LaRuIrB2 (I-4m2, No. 119) / DFT-PBEsol / density of states within about 0.2 eV of the Fermi level: 0.270 states/eV per atom / shear modulus (Hill average): 79.32 GPa / Young's modulus (Hill average): 198.8 GPa / elastic constant C11: 332.5 GPa / elastic constant C12: 109.2 GPa / elastic constant C13: 55.60 GPa
PtTe (R-3m, No. 166) / r2SCAN+rVV10 / density of states within about 0.2 eV of the Fermi level: 0.440 states/eV per atom / mean Fermi velocity: 8.369 10⁵ m/s